{"compound": "Pd2Cl5F3", "space_group": "Cm", "method": "r²SCAN", "lowest optical phonon at the zone centre (negative if imaginary) [cm⁻¹]": 68.25}
{"compound": "Zn2SnS4", "space_group": "I-42m", "method": "r²SCAN", "hole mass (harmonic mean over directions) [m_e]": 0.562, "highest zone-centre vibration of the computed cell [cm⁻¹]": 350.1}
{"compound": "SnGeO3", "space_group": "R-3", "method": "HSE", "computed smallest direct gap [eV]": 3.799}
{"compound": "Mo2Ga", "space_group": "I4/mmm", "method": "GGA-PBEsol", "bulk modulus [GPa]": 216}
{"compound": "RbKCl2", "space_group": "R-3m", "method": "GGA-PBEsol", "lowest optical phonon at the zone centre (negative if imaginary) [cm⁻¹]": 80.25}
{"compound": "NbNiSn", "space_group": "F-43m", "system": "at p = 3 GPa", "method": "GGA-PBEsol", "density of states within about 0.2 eV of the Fermi level [states/eV per atom]": 1.209, "mean Fermi velocity [10⁵ m/s]": 2.339}
{"compound": "Hf3Au", "space_group": "Pm-3n", "method": "BEEF-vdW", "volume [Å³ per atom]": 21}
{"compound": "HfTiSi2C4", "space_group": "P3m1", "method": "PET-MAD-S 1.6+D3(BJ) (machine-learned potential)", "remark": "doubtful: the cell is unstable against strain in DFT", "elastic constant C44 [GPa]": 34.40, "Poisson's ratio (Hill average)": 0.321, "longitudinal speed of sound in a polycrystal [km/s]": 6.949, "transverse speed of sound in a polycrystal [km/s]": 3.569, "elastic Debye temperature [K]": 516.1}
{"compound": "Ta3W5", "space_group": "Pmm2", "method": "PET-OMAD-S (machine-learned potential)", "bulk modulus [GPa]": 257}
{"compound": "CsMgH2F", "space_group": "P4/mmm", "method": "DD-PBE0", "computed smallest direct gap [eV]": 5.212}
{"compound": "Pt2Pd2Zn", "space_group": "Immm", "method": "HSE12", "density of states within about 0.2 eV of the Fermi level [states/eV per atom]": 0.437}
{"compound": "CuHgInTe3", "space_group": "Cm", "method": "r²SCAN", "volume [Å³ per atom]": 32}
{"compound": "Fr3OBr", "space_group": "P63/mmc", "method": "rVV10", "computed band gap [eV]": 1.0}
{"compound": "Mg2SnSiO6", "space_group": "R3", "method": "vdW-DF2", "transverse speed of sound in a polycrystal [km/s]": 4.286, "elastic Debye temperature [K]": 645.1}
{"compound": "RbInO2", "space_group": "R3m", "method": "r2SCAN0", "computed smallest direct gap [eV]": 4.863}
{"compound": "Be2C3", "space_group": "Pnnm", "method": "PBEsol+D3(BJ)", "remark": "doubtful", "hole mass (harmonic mean over directions) [m_e]": 0.915}
{"compound": "Cu2CdGeSe4", "space_group": "I-42m", "system": "cell parameters taken from Cu2CdSnSe4", "method": "HSE", "computed band gap [eV]": 0.7, "experiment": "unstrained Cu2CdGeSe4 (α, stannite type, I-42m): band gap 1.2 eV"}
{"compound": "Li3RhO4", "space_group": "Cmmm", "method": "r²SCAN", "remark": "not the ground state; without LO-TO splitting", "top optical phonon [cm⁻¹]": 668}
{"compound": "MgCd4Se5", "space_group": "R3m", "method": "HSE", "volume [Å³ per atom]": 28}
{"compound": "Mo3N", "space_group": "R-3c", "method": "r2SCAN+SOC", "volume [Å³ per atom]": 13}
{"compound": "rocksalt CdS", "space_group": "Fm-3m", "system": "biaxially strained by +1% in the (110) plane, cell otherwise fixed", "method": "HISS", "computed band gap [eV]": 1.6, "experiment": "unstrained CdS (phase not stated): band gap 2.43 eV (298 K, direct, bulk value)"}
{"compound": "Na2ThAs2", "space_group": "P-3m1", "method": "GGA-PBEsol", "lowest optical phonon at the zone centre (negative if imaginary) [cm⁻¹]": 108.8, "mean electronic relative permittivity": 10.54, "long-wavelength refractive index (mean over directions)": 3.246}
{"compound": "InAl4PAs4", "space_group": "Imm2", "method": "AM05", "volume [Å³ per atom]": 23}
{"compound": "CsRbLi4BiSb", "space_group": "Pmm2", "system": "at 4 GPa", "method": "MN15", "computed smallest direct gap [eV]": 2.246}
{"compound": "hexagonal BaBr2", "space_group": "P-62m", "system": "+3% uniaxial strain along [1-100]", "method": "r²SCAN", "static permittivity": 12}
{"compound": "Be2Si2PAs3", "space_group": "C2", "method": "PET-OMat-S (machine-learned potential)", "shear modulus (Hill average) [GPa]": 58.31, "Young's modulus (Hill average) [GPa]": 140.6, "Poisson's ratio (Hill average)": 0.206, "longitudinal speed of sound in a polycrystal [km/s]": 6.554, "transverse speed of sound in a polycrystal [km/s]": 3.990, "elastic Debye temperature [K]": 494.4}
{"compound": "Sc3AlN4", "space_group": "Cmmm", "method": "HSE", "computed smallest direct gap [eV]": 1.329}
{"compound": "A15 Ta3Au", "system": "+1% axial strain along [001] at fixed cross-section", "method": "r²SCAN", "density of states within about 0.2 eV of the Fermi level [states/eV per atom]": 1.384, "energy relative to the unstrained cell [meV/atom]": 2.109, "uniaxial stress, positive in tension [GPa]": 3.940}
{"compound": "CuHgAs", "space_group": "P63mc", "method": "HSE", "remark": "doubtful: it relaxed to a cell whose proportions differ from the given one's by over 8%; without LO-TO splitting", "top optical phonon [cm⁻¹]": 189}
{"compound": "ilmenite-type ZnSnO3", "method": "SevenNet-0 (machine-learned potential)", "energy of formation [eV per atom]": -1.6}
{"compound": "P2SSe2", "space_group": "C2/m", "method": "r2SCAN+D3(BJ)", "mean distance from the P site to its first shell of neighbours [Å]": 2.463}
{"compound": "Cs2TeCl4I2", "space_group": "I4/mmm", "system": "at p = 4.5 GPa", "method": "GGA-PBEsol", "lowest optical phonon at the zone centre (negative if imaginary) [cm⁻¹]": 31.76, "mean electronic relative permittivity": 6.255, "long-wavelength refractive index (mean over directions)": 2.501}